AlH(N(CH₃)₃) on the Al/Ir-terminated IrAl(110) surface by rev-vdW-DF2 (remark: a bond is so stretched that an adsorbate may be little more than its pieces) => net Bader charge on the adsorbate 1.51 e, work function change on adsorption (one adsorbate per 1.02 nm²) -2.49 eV, highest harmonic wavenumber of the adsorbate 3040 cm-1
atomic F adsorbed on bare monoclinic HfO₂(-111), coverage of 0.76 × 10¹⁴ cm⁻² by r2SCAN+rVV10 => net Bader charge on the adsorbate -0.78 e, vacuum level shift on adsorption 0.11 eV, magnitude of the adsorbate's Hirshfeld spin moment 0.00 μB
BNB* on Ru(0001) by rev-vdW-DF2 => net Bader charge on the adsorbate -0.35 e, work function change on adsorption (one adsorbate per 1.02 nm²) 0.08 eV, highest harmonic wavenumber of the adsorbate 1259 cm-1
single-atom H adsorbate on the mixed Al+Sc termination of Al₃Sc(111) by rev-vdW-DF2 => net Bader charge on the adsorbate -0.86 e, work function change on adsorption (one adsorbate per 1.16 nm²) -0.03 eV, highest harmonic wavenumber of the adsorbate 1076 cm-1